formula; case; method; remark; result
S–Mn pair (neutral atoms, isolated); screened-to-unscreened ratio of the internuclear potential, for the lowest state found; scalar-relativistic r²SCAN; not checked against measurements; "screening function (0.2 Å apart) 0.267; screening function (0.25 Å apart) 0.212; screening function (0.3 Å apart) 0.167; screening function (0.35 Å apart) 0.132; screening function (0.4 Å apart) 0.106; screening function (0.45 Å apart) 0.0861"
Rb–Lu pair (neutral atoms, isolated); screened-to-unscreened ratio of the internuclear potential, for the lowest state found; scalar-relativistic r²SCAN; not checked against measurements; "screening function (2.4 Å apart) 0.000104; screening function (2.6 Å apart) 5.43e-05; screening function (2.8 Å apart) 2.24e-05; screening function (3 Å apart) 2.48e-06; screening function (3.25 Å apart) -9.37e-06"
Br–Sb pair (neutral atoms, isolated); screened-to-unscreened ratio of the internuclear potential, for the lowest state found; scalar-relativistic r²SCAN; not checked against measurements; "screening function (2.2 Å apart) -0.000183; screening function (2.4 Å apart) -0.000266"
Sc–Mn pair (neutral atoms, isolated); screened-to-unscreened ratio of the internuclear potential, for the lowest state found; scalar-relativistic r²SCAN; not checked against measurements; "screening function (0.2 Å apart) 0.262; screening function (0.25 Å apart) 0.203; screening function (0.3 Å apart) 0.157; screening function (0.35 Å apart) 0.122; screening function (0.4 Å apart) 0.0975; screening function (0.45 Å apart) 0.0795"
Ti–Ta pair (neutral atoms, isolated); screened-to-unscreened ratio of the internuclear potential, for the lowest state found; scalar-relativistic r²SCAN; "not checked against measurements; r2SCAN's free Ti atom has a configuration that isn't the lowest in CCSD(T); lacks spin-orbit coupling, which matters here"; "screening function (1.6 Å apart) 0.000151; screening function (1.8 Å apart) -0.000132; screening function (2 Å apart) -0.000219"
an isolated pair of neutral Se and W atoms; lowest electronic state found, the interaction energy over the bare nuclei's repulsion; scalar-relativistic r²SCAN; not checked against measurements; "screening function (0.8 Å apart) 0.0112; screening function (0.9 Å apart) 0.00773"
Ru–Bi pair (neutral atoms, isolated); screened-to-unscreened ratio of the internuclear potential, for the lowest state found; scalar-relativistic r²SCAN; "not checked against measurements; lacks spin-orbit coupling, which matters here"; "screening function (1.2 Å apart) 0.00305; screening function (1.3 Å apart) 0.00218; screening function (1.4 Å apart) 0.00153; screening function (1.5 Å apart) 0.00106; screening function (1.6 Å apart) 0.000712; screening function (1.8 Å apart) 0.000277"
He–Ta pair (neutral atoms, isolated); screened-to-unscreened ratio of the internuclear potential, for the lowest state found; scalar-relativistic r²SCAN; "not checked against measurements; lacks spin-orbit coupling, which matters here"; "screening function (2 Å apart) 0.000407; screening function (2.2 Å apart) 0.000324; screening function (2.4 Å apart) 0.000262; screening function (2.6 Å apart) 0.000206; screening function (2.8 Å apart) 0.000158; screening function (3 Å apart) 0.000119"
Na–Ni pair (neutral atoms, isolated); screened-to-unscreened ratio of the internuclear potential, for the lowest state found; scalar-relativistic r²SCAN; not checked against measurements; "screening function (1.6 Å apart) 0.000930; screening function (1.8 Å apart) 0.000240; screening function (2 Å apart) -0.000252; screening function (2.2 Å apart) -0.000552"
H–Mg pair (neutral atoms, isolated); screened-to-unscreened ratio of the internuclear potential, for the lowest state found; scalar-relativistic r²SCAN; not checked against measurements; "screening function (1.2 Å apart) 0.00570; screening function (1.3 Å apart) -0.00175; screening function (1.4 Å apart) -0.00736"
an isolated pair of neutral S and V atoms; lowest electronic state found, the interaction energy over the bare nuclei's repulsion; scalar-relativistic r²SCAN; not checked against measurements; "screening function (0.5 Å apart) 0.0748; screening function (0.6 Å apart) 0.0533; screening function (0.7 Å apart) 0.0390"
an isolated pair of neutral Al and Hf atoms; lowest electronic state found, the interaction energy over the bare nuclei's repulsion; scalar-relativistic r²SCAN; not checked against measurements; "screening function (0.6 Å apart) 0.0326; screening function (0.7 Å apart) 0.0222; screening function (0.8 Å apart) 0.0158"
Cr–Lu pair (neutral atoms, isolated); screened-to-unscreened ratio of the internuclear potential, for the lowest state found; scalar-relativistic r²SCAN; not checked against measurements; "screening function (1.3 Å apart) 0.00143; screening function (1.4 Å apart) 0.000928; screening function (1.5 Å apart) 0.000599; screening function (1.6 Å apart) 0.000364; screening function (1.8 Å apart) 0.000123; screening function (2 Å apart) 3.19e-05"
Sc–Sr pair (neutral atoms, isolated); screened-to-unscreened ratio of the internuclear potential, for the lowest state found; scalar-relativistic r²SCAN; not checked against measurements; "screening function (0.6 Å apart) 0.0426; screening function (0.7 Å apart) 0.0308; screening function (0.8 Å apart) 0.0224; screening function (0.9 Å apart) 0.0161; screening function (1 Å apart) 0.0117; screening function (1.1 Å apart) 0.00865"
V–I pair (neutral atoms, isolated); screened-to-unscreened ratio of the internuclear potential, for the lowest state found; scalar-relativistic r²SCAN; "not checked against measurements; r2SCAN's free V atom has a configuration that isn't the lowest in CCSD(T)"; "screening function (1 Å apart) 0.0101; screening function (1.1 Å apart) 0.00730; screening function (1.2 Å apart) 0.00527; screening function (1.3 Å apart) 0.00381; screening function (1.4 Å apart) 0.00275; screening function (1.5 Å apart) 0.00193"
Zn–Y pair (neutral atoms, isolated); screened-to-unscreened ratio of the internuclear potential, for the lowest state found; scalar-relativistic r²SCAN; not checked against measurements; "screening function (0.25 Å apart) 0.175; screening function (0.3 Å apart) 0.135; screening function (0.35 Å apart) 0.106; screening function (0.4 Å apart) 0.0844; screening function (0.45 Å apart) 0.0676; screening function (0.5 Å apart) 0.0550"
an isolated pair of neutral He and As atoms; lowest electronic state found, the interaction energy over the bare nuclei's repulsion; scalar-relativistic r²SCAN; not checked against measurements; "screening function (1.3 Å apart) 0.00609; screening function (1.4 Å apart) 0.00509; screening function (1.5 Å apart) 0.00449; screening function (1.6 Å apart) 0.00415; screening function (1.8 Å apart) 0.00333; screening function (2 Å apart) 0.00209"
an isolated pair of neutral Ge and Lu atoms; lowest electronic state found, the interaction energy over the bare nuclei's repulsion; scalar-relativistic r²SCAN; not checked against measurements; "screening function (0.8 Å apart) 0.0111; screening function (0.9 Å apart) 0.00760; screening function (1 Å apart) 0.00529; screening function (1.1 Å apart) 0.00369; screening function (1.2 Å apart) 0.00256; screening function (1.3 Å apart) 0.00177"
N–Zr pair (neutral atoms, isolated); screened-to-unscreened ratio of the internuclear potential, for the lowest state found; scalar-relativistic r²SCAN; "not checked against measurements; r2SCAN's free Zr atom has a configuration that isn't the lowest in CCSD(T)"; "screening function (1.4 Å apart) -0.000938; screening function (1.5 Å apart) -0.00175"
Sc–Se pair (neutral atoms, isolated); screened-to-unscreened ratio of the internuclear potential, for the lowest state found; scalar-relativistic r²SCAN; not checked against measurements; "screening function (0.6 Å apart) 0.0410; screening function (0.7 Å apart) 0.0292; screening function (0.8 Å apart) 0.0214; screening function (0.9 Å apart) 0.0157; screening function (1 Å apart) 0.0112; screening function (1.1 Å apart) 0.00795"
Ca–Ag pair (neutral atoms, isolated); screened-to-unscreened ratio of the internuclear potential, for the lowest state found; scalar-relativistic r²SCAN; not checked against measurements; "screening function (1.2 Å apart) 0.00473; screening function (1.3 Å apart) 0.00336; screening function (1.4 Å apart) 0.00237; screening function (1.5 Å apart) 0.00167; screening function (1.6 Å apart) 0.00114; screening function (1.8 Å apart) 0.000493"
Mg–Zr pair (neutral atoms, isolated); screened-to-unscreened ratio of the internuclear potential, for the lowest state found; scalar-relativistic r²SCAN; "not checked against measurements; r2SCAN's free Zr atom has a configuration that isn't the lowest in CCSD(T)"; "screening function (0.9 Å apart) 0.0183; screening function (1 Å apart) 0.0141; screening function (1.1 Å apart) 0.0106; screening function (1.2 Å apart) 0.00789; screening function (1.3 Å apart) 0.00583; screening function (1.4 Å apart) 0.00434"
F–Cd pair (neutral atoms, isolated); screened-to-unscreened ratio of the internuclear potential, for the lowest state found; scalar-relativistic r²SCAN; not checked against measurements; "screening function (0.2 Å apart) 0.259; screening function (0.25 Å apart) 0.200; screening function (0.3 Å apart) 0.157; screening function (0.35 Å apart) 0.126; screening function (0.4 Å apart) 0.104; screening function (0.45 Å apart) 0.0854"
N–Cd pair (neutral atoms, isolated); screened-to-unscreened ratio of the internuclear potential, for the lowest state found; scalar-relativistic r²SCAN; not checked against measurements; "screening function (0.45 Å apart) 0.0878; screening function (0.5 Å apart) 0.0723; screening function (0.6 Å apart) 0.0480; screening function (0.7 Å apart) 0.0319; screening function (0.8 Å apart) 0.0217; screening function (0.9 Å apart) 0.0151"
an isolated pair of neutral Se and Re atoms; lowest electronic state found, the interaction energy over the bare nuclei's repulsion; scalar-relativistic r²SCAN; not checked against measurements; "screening function (0.35 Å apart) 0.0832; screening function (0.4 Å apart) 0.0649; screening function (0.45 Å apart) 0.0515; screening function (0.5 Å apart) 0.0410; screening function (0.6 Å apart) 0.0257; screening function (0.7 Å apart) 0.0167"
In–Au pair (neutral atoms, isolated); screened-to-unscreened ratio of the internuclear potential, for the lowest state found; scalar-relativistic r²SCAN; not checked against measurements; "screening function (0.9 Å apart) 0.00803; screening function (1 Å apart) 0.00568; screening function (1.1 Å apart) 0.00403; screening function (1.2 Å apart) 0.00287; screening function (1.3 Å apart) 0.00203; screening function (1.4 Å apart) 0.00141"
an isolated pair of neutral K and I atoms; lowest electronic state found, the interaction energy over the bare nuclei's repulsion; scalar-relativistic r²SCAN; not checked against measurements; "screening function (0.6 Å apart) 0.0424; screening function (0.7 Å apart) 0.0298; screening function (0.8 Å apart) 0.0219; screening function (0.9 Å apart) 0.0165; screening function (1 Å apart) 0.0127; screening function (1.1 Å apart) 0.00977"
Ne–Cd pair (neutral atoms, isolated); screened-to-unscreened ratio of the internuclear potential, for the lowest state found; scalar-relativistic r²SCAN; not checked against measurements; "screening function (1.8 Å apart) 0.000761; screening function (2 Å apart) 0.000410; screening function (2.2 Å apart) 0.000228; screening function (2.4 Å apart) 0.000128; screening function (2.6 Å apart) 7.12e-05; screening function (2.8 Å apart) 3.82e-05"
Mg–Ti pair (neutral atoms, isolated); screened-to-unscreened ratio of the internuclear potential, for the lowest state found; scalar-relativistic r²SCAN; not checked against measurements; "screening function (0.45 Å apart) 0.0965; screening function (0.5 Å apart) 0.0784; screening function (0.6 Å apart) 0.0542; screening function (0.7 Å apart) 0.0400"
O–Hg pair (neutral atoms, isolated); screened-to-unscreened ratio of the internuclear potential, for the lowest state found; scalar-relativistic r²SCAN; not checked against measurements; "screening function (0.2 Å apart) 0.217; screening function (0.25 Å apart) 0.168; screening function (0.3 Å apart) 0.131; screening function (0.35 Å apart) 0.102; screening function (0.4 Å apart) 0.0816; screening function (0.45 Å apart) 0.0660"
H–Rb pair (neutral atoms, isolated); screened-to-unscreened ratio of the internuclear potential, for the lowest state found; scalar-relativistic r²SCAN; not checked against measurements; "screening function (1.2 Å apart) 0.0126; screening function (1.3 Å apart) 0.00892; screening function (1.4 Å apart) 0.00576; screening function (1.5 Å apart) 0.00303; screening function (1.6 Å apart) 0.000685; screening function (1.8 Å apart) -0.00299"
C–Y pair (neutral atoms, isolated); screened-to-unscreened ratio of the internuclear potential, for the lowest state found; scalar-relativistic r²SCAN; not checked against measurements; "screening function (0.9 Å apart) 0.0172; screening function (1 Å apart) 0.0111; screening function (1.1 Å apart) 0.00691; screening function (1.2 Å apart) 0.00401; screening function (1.3 Å apart) 0.00202; screening function (1.4 Å apart) 0.000627"